First-principles data

crystal	method	remark	result
fluorite-structured CoSi2 (110)–Pb (111) interface	r2SCAN+rVV10	-	interface separation energy 1.52 J/m²; min(W_sep, 2γ_metal) 0.93 J/m²; equilibrium contact angle 0 degrees; interface spacing 2.25 Å
interface between PdSi and Si (001), with Te segregation	r2SCAN with HSE06 band edges	this method failed its lab check	n-type Schottky barrier 0.57 eV; p-type Schottky barrier 0.55 eV
crystalline NbTi gate electrode on a-ZrO2, with 2 interfacial O atoms per nm²	r2SCAN meta-GGA	a learned potential made the glass; this method failed its lab check	gate electrode EWF 3.450 eV
scheelite-structured CaMoO4 (001)–Ru (0001) interface	r2SCAN+rVV10	this method failed a lab check: a work of adhesion's change between two substrates	interface separation energy 1.13 J/m²; min(W_sep, 2γ_metal) 1.13 J/m²; equilibrium contact angle 131 degrees